Computed values

N_O near the a-HfO₂/a-InGa₃Zn₂O₈ interface, site with 2 Ga and 1 In neighbors in amorphous InGa₃Zn₂O₈, 2.3 Å away from interface 1 | HSE06 (remark: one site in one model) | total spin magnetization in charge state +2 1 μB | shortest interatomic distance from the N atom to a bonded neighbour, O, charge state +2 1.326 Å | intrinsic atomic orbital (IAO) partial charge of N in charge state +2 -0.27 e | largest atomic Hirshfeld spin population, on N, charge state +2 0.64 μB
O vacancy with added S near the interface of SiO₂ on the polar faces of 4H-SiC, depth 0.9 Å in a-SiO₂ from interface 1, on Si-face 4H-SiC (0001) | HSE06 (remark: one site in one model; its rebonding leaves an atom further out short of a bond) | total spin magnetization in charge state +2 0.00 μB | shortest interatomic distance from the S atom to a bonded neighbour, C, charge state +2 1.903 Å | intrinsic atomic orbital (IAO) partial charge of S in charge state +2 0.05 e
hydrogen interstitial near the heterointerface of an amorphous HfO₂ film on amorphous SiO₂, on the a-HfO₂ side, 1.8 Å from interface 1, bonds: 1 O at charge +1, 2 Hf at charge -1 | HSE06 (remark: one site in one model; the H stays a proton, with its electrons on the stack's own atoms) | total spin magnetization in charge state 0 1 μB | shortest interatomic distance from the H atom to a bonded neighbour, O, charge state 0 0.967 Å | intrinsic atomic orbital (IAO) partial charge of H in charge state 0 0.41 e | largest atomic Hirshfeld spin population, on Hf, charge state 0 0.33 μB
threefold-coordinated Si atom with one dangling bond and three N neighbours, near the interface between Si₃N₄ and GaN(11̄00), within non-crystalline Si₃N₄, 4.5 Å from interface no. 1 | HSE06 (remark: one site in one model) | total spin magnetization in charge state +1 0.00 μB | shortest interatomic distance from the Si atom to a bonded neighbour, N, charge state +1 1.647 Å | intrinsic atomic orbital (IAO) partial charge of Si in charge state +1 1.49 e
three-N-backbonded Ga dangling bond plus SH near the interface between SiO₂ and the polar faces of GaN, d = 0.7 Å into GaN, interface 1: Ga-polar GaN(0001)/SiO₂ | HSE06 (remark: one site in one model; the passivant also bonds to other atoms; its depth differs with its charge) | total spin magnetization in charge state +2 0.00 μB